{"compound": "Na₃LiU₃Se₈", "space_group": "No. 166", "method": "r2SCAN+rVV10 shifted to the HSE06 gap", "ordinary refractive index at 589 nm": 3.51, "refractive index for 589 nm light polarised parallel to the c-axis": 2.30}
{"compound": "Mg₂IrAl₃", "space_group": "No. 194", "method": "r2SCAN meta-GGA", "ΔH_f [eV per atom]": -0.48}
{"compound": "Y3In2Al2", "space_group": "C2/m", "method": "r2SCAN meta-GGA", "ε″ (interband, 0.5 eV)": 89, "ε″ (interband, 0.75 eV)": 48, "ε″ (interband, 1 eV)": 31, "ε″ (interband, 1.25 eV)": 19, "ε″ (interband, 1.5 eV)": 17, "ε″ (interband, 2 eV)": 15}
{"compound": "K3WOS3Cl", "space_group": "Pca21", "method": "r2SCAN meta-GGA", "r²SCAN energy gap without spin-orbit interaction [eV]": 2.79}
{"compound": "Au₂GaGe", "space_group": "No. 160", "method": "r2SCAN meta-GGA", "CIELAB lightness": 92, "CIE 1976 a* coordinate": 0.00, "CIE b*": 3, "colour coordinate C* (CIELAB)": 3}
{"compound": "Ba₆Nd₂Ti₄O₁₇", "space_group": "No. 194", "method": "r2SCAN shifted to the HSE06 gap", "ordinary refractive index at 589 nm": 2.01, "refractive index for 589 nm light polarised parallel to the c-axis": 2.06}
{"compound": "LaInGa", "space_group": "No. 74", "method": "r2SCAN meta-GGA", "mean La Bader volume [Å^3]": 25.5, "mean In Bader volume [Å^3]": 29.8, "mean Ga Bader volume [Å^3]": 25.4}
{"compound": "Ag2GeF6", "space_group": "P21/c", "method": "r2SCAN with spin–orbit coupling", "SOC-corrected r2SCAN band gap [eV]": 2.31}
{"compound": "TaMoSb", "space_group": "No. 129", "method": "r2SCAN+rVV10", "shortest Ta–Mo distance [angstrom]": 2.78, "shortest Mo–Sb distance [angstrom]": 2.83}
{"compound": "TiCo₂Ga₅", "space_group": "No. 139", "method": "r2SCAN meta-GGA", "DOS at the Fermi level [per eV per atom]": 0.47}
{"compound": "Sr₂CuO₂I", "space_group": "No. 166", "method": "r2SCAN shifted to the HSE06 gap", "direct-transition absorption onset at α = 1 × 10⁴ cm⁻¹ [eV]": 4.22, "theoretical E_onset − E_g [eV]": 0.15, "direct-transition absorption onset at α = 10 × 10⁴ cm⁻¹ [eV]": 4.67, "direct optical absorption coefficient α at λ = 589 nm [per μm]": 0.00, "maximum theoretical PV efficiency for a 0.5-micrometer-thick absorber (direct absorption only) [%]": 0.0}
{"compound": "Li4SrBr6", "space_group": "Cmcm", "method": "r2SCAN meta-GGA", "shortest Li–Br distance [angstrom]": 2.62, "shortest Sr–Br distance [angstrom]": 3.03}